* NiAl₃ in Pnma, #62, rearranged defect that replaces one Al with O: DFT (r2SCAN) (remark: not checked against measurements) formation energy relative to that of interstitial O next to a vacancy of Al, vacancy on the 8d Al site -0.54 eV